Crystal & Symmetry & Theory & Result \\
\hline
CaAg$_{2}$CoF$_{6}$ & P2$_{1}$/c, No. 14 & r²SCAN+U & m$_{e}$* (DOS) 0.34 m_e; effective density of states in the conduction band at 300 K 5e+18 cm^-3; energy separation to the next conduction band of the same spin 1.70 eV; energy offset to the CBM of the other spin channel 0.06 eV; effective mass of a hole (m*$_{h}$) 48 m_e; valence-band density-of-states effective mass 20 m_e \\
Cs2AgSc3F12 & R-3m & r²SCAN & closest Sc–F contact distance 1.97 Å; closest Ag–F contact distance 2.49 Å; closest Cs–F contact distance 2.99 Å \\
C14H18O10S2 & P-1 & r²SCAN+rVV10 & S 3p orbital occupancy per atom 2.7; band center ε_3p − E$_{VBM}$ of occupied S states -3.96 eV \\
CuInZrSe$_{3}$ & Cmcm, No. 63 & r²SCAN & average Bader volume of Cu 13.4 Å^3; average Bader volume of In 26.4 Å^3; average Bader volume of Zr 13.5 Å^3; average Bader volume of Se 29.1 Å^3 \\